Simulation summary

compound & symmetry & system & functional & remark & result \\
\hline
AgReO4 & I41/a & - & DFT-HSE06 & - & calculated least direct gap 3.74 eV; calculated band gap with spin-orbit coupling 3.54 eV; calculated least direct gap with spin-orbit coupling 3.66 eV \\
CsErTa$_{6}$Cl$_{18}$ & P$\bar{3}$1c, trigonal & - & r2SCAN+rVV10 & - & electrons per atom (filled shells, Cs 5p) 6.0; band centre from the valence band top (filled shells, Cs 5p) -9.10 eV; electrons per atom (filled shells, Er 5d) 1.6; electrons per atom (filled shells, Ta 5d) 3.5; band centre from the valence band top (filled shells, Ta 5d) -3.39 eV; electrons per atom (filled shells, Cl 3p) 5.4 \\
Sr$_{4}$As$_{2}$Te & Fd$\bar{3}$m, cubic & - & r2SCAN+rVV10 & - & elastic constant (C11) 33.8 GPa; elastic constant (C12) 29.0 GPa; elastic constant (C44) 11.2 GPa \\
Y$_{2}$Pt$_{3}$Si$_{5}$ & Ibam, orthorhombic & - & DFT-r2SCAN & - & reflectance (450 nm) 47 %; reflectance (550 nm) 46 %; reflectance (633 nm) 48 %; reflectance (650 nm) 48 % \\
Ba$_{2}$Co(AsO$_{4}$)$_{2}$ & P$\bar{1}$, triclinic & - & r2SCAN+U & - & field gradient Vzz (Ba) 7.02 ×10²¹ V/m²; field gradient's asymmetry (Ba) 0.76; quadrupole coupling size (Ba) 40.0 MHz; highest NQR line (Ba) 21.9 MHz; field gradient Vzz (Co) -9.74 ×10²¹ V/m²; field gradient's asymmetry (Co) 0.58 \\
Ca$_{3}$Pd$_{4}$Zn$_{2}$ & C2/m, monoclinic & - & DFT-r2SCAN & - & colour CIELAB (L*) 78; colour CIELAB (a*) 0.00; colour CIELAB (b*) 7; colour CIELAB (C*) 7 \\
Zr$_{5}$CuAl$_{2}$ & Pbam, orthorhombic & - & DFT-r2SCAN & - & net magnetic moment 0.00 μB per atom \\
RhPdZn$_{2}$ & P4/mmm, tetragonal & - & DFT-r2SCAN & - & permittivity at 633 nm (ε1) -4.6; permittivity at 633 nm (ε2) 19 \\
Na$_{3}$Np$_{2}$MoN$_{6}$ & C2/m, monoclinic & - & DFT-r2SCAN & - & sizes of spin moments (with spin-orbit coupling, Np) 1.67 μB; sizes of spin moments (with spin-orbit coupling, Mo) 0.89 μB \\
Mn$_{2}$NbTe$_{3}$ & P2$_{1}$/m, monoclinic & - & r2SCAN+rVV10 & - & field gradient Vzz (Nb) 4.08 ×10²¹ V/m²; field gradient's asymmetry (Nb) 0.28; quadrupole coupling size (Nb) 31.5 MHz; highest NQR line (Nb) 5.22 MHz \\
Mg2ZnRuO6 & R3 & 99Ru Mössbauer spectrum & DFT-r2SCAN & - & isomer shift against Ru metal (Ru) 0.26 mm/s; quadrupole coupling (Ru) 0.52 mm/s; field gradient Vzz (Ru) 6.71 ×10²¹ V/m²; field gradient's asymmetry (Ru) 0.00 \\
Ca$_{3}$LaZn$_{4}$ & P4/mmm, tetragonal & - & DFT-r2SCAN & - & resistivity times mean free path along worst axis 22.4 ×10⁻¹⁶ Ω m² \\
Ca$_{2}$Pd$_{3}$As$_{5}$ & Ibam, orthorhombic & - & DFT-r2SCAN & - & field gradient Vzz (Ca) 1.73 ×10²¹ V/m²; field gradient's asymmetry (Ca) 0.87; quadrupole coupling size (Ca) 1.70 MHz; highest NQR line (Ca) 0.335 MHz \\
Mg$_{2}$Rh$_{4}$AlGe & P4/mmm, tetragonal & - & DFT-r2SCAN & - & volume 13.8 Å³ per atom \\
MgAg$_{7}$In$_{4}$ & P$\bar{1}$, triclinic & - & DFT-r2SCAN & - & resistivity times mean free path along worst axis 21.0 ×10⁻¹⁶ Ω m² \\
La$_{3}$Ni$_{2}$Zn$_{2}$ & C2/m, monoclinic & - & DFT-r2SCAN & metallic, and in good metals electrons carry most of the heat & bulk over shear modulus 4.72; longitudinal sound speed 3.18 km/s; transverse sound speed 1.29 km/s; mean sound speed 1.46 km/s; Debye temperature 152 K; minimum lattice thermal conductivity 0.39 W/(m K) \\
ErPtZn & Pnma, orthorhombic & - & DFT-r2SCAN & - & volume 18.8 Å³ per atom \\
CrSbTe & P2$_{1}$3, cubic & - & r2SCAN+SOC & - & spin magnetisation 0.47 T \\
ZnSnP2O7 & P-1 & - & DFT-r2SCAN & - & electrons per atom (filled shells, Zn 3d) 9.9; band centre from the valence band top (filled shells, Zn 3d) -5.49 eV; electrons per atom (filled shells, Sn 5s) 1.8; band centre from the valence band top (filled shells, Sn 5s) -3.26 eV; electrons per atom (filled shells, Sn 5p) 1.0; band centre from the valence band top (filled shells, Sn 5p) -4.05 eV \\
SrMg$_{4}$In & Pmma, orthorhombic & - & DFT-r2SCAN & - & electrons per atom (filled shells, In 5s) 1.7; band centre from the Fermi level (filled shells, In 5s) -5.92 eV; electrons per atom (filled shells, In 5p) 4.0; band centre from the Fermi level (filled shells, In 5p) -2.26 eV \\
MgSb2Se4 & C2/m & - & r2SCAN+rVV10 & - & calculated least direct gap slope with log volume 4.81 eV; hydrostatic bulk modulus 13.2 GPa \\
Ti$_{8}$CrSb$_{2}$ & Immm, orthorhombic & - & DFT-r2SCAN & - & volume 17.4 Å³ per atom \\
Gd$_{2}$W$_{2}$O$_{9}$ & Cmcm, orthorhombic & - & DFT-r2SCAN & - & electrons per atom (filled shells, Gd 5d) 1.1; band centre from the valence band top (filled shells, Gd 5d) -2.58 eV; electrons per atom (filled shells, Gd 4f) 7.1; band centre from the valence band top (filled shells, Gd 4f) -2.37 eV; electrons per atom (filled shells, W 5d) 3.0; band centre from the valence band top (filled shells, W 5d) -4.66 eV \\
YAgOS & R-3m & - & DFT-r2SCAN & - & mean Bader charge (Ag) 0.39 e; mean Bader charge (Y) 2.16 e; mean Bader charge (O) -1.44 e; mean Bader charge (S) -1.11 e \\